Q: What does r²SCAN give for an O atom (bonded to 2 In and 1 Zn; 3.64 Å from the defect) at interstitial H (charge -1; as a hydroxyl; nearest metals Ga at 2.5 Å, Zn at 2.6 Å, Ga at 2.6 Å, In at 2.8 Å and Ga at 3.0 Å) in amorphous InGaZnO4 generated with a cooling rate of 270 K/ps (remark: not checked against measurements; a learned potential made the glass; metals trap two of the electrons, and in HSE06 such forms are almost never as stable as charge +1; includes a lasting rearrangement of the glass; without the cell's charged background, about 0.2 eV higher per unit of positive charge; with the core hole its sign may differ)?
A: The initial-state O 1s binding-energy shift (relative to its element's mean in the defect-free film) is -0.45 eV and the initial-state O 1s binding-energy shift (relative to the same atom without the defect) is -0.23 eV.